Within HISS, Bi1 K2 Li1 [Cmcm] is found to have an electron effective mass of 0.15 m_e. ordered Zn0.25Cd0.75S0.25Te0.75 [Cm] was studied in PBEsol, where its formation energy equals -0.4 eV/atom. Within PBEsol, ordered Sn0.25Si0.25Ge0.5 [P3m1] (uniaxial strain ε = +3% along [1-100]) is found to have an energy relative to the unstrained cell of 7.026 meV/atom and a uniaxial stress, positive in tension of 2.933 GPa. Within r2SCAN, Ag1 Cl6 Ir1 Rb2 [I4/m] (remark: doubtful) is found to have a mean electronic relative permittivity of 4.119 and a long-wavelength refractive index (mean over directions) of 2.029.